Task: estimate the PBE result for AuCu3Sn4 (P2/m).
Answer: lattice constant a 5.222 Å, lattice constant b 4.276 Å, lattice constant c 7.347 Å, density 8.729 g/cm³, mean distance to the nearest neighbour 2.664 Å and β of the conventional cell 90.27 °